Calculated properties

gaseous Mg(iPr)2, name: diisopropylmagnesium; binary-encounter-Bethe (BEB) theory on Hartree-Fock orbitals with an ωB97M-V threshold (remark: this method missed its lab check); peak total electron-impact ionization cross section 20.2 Å²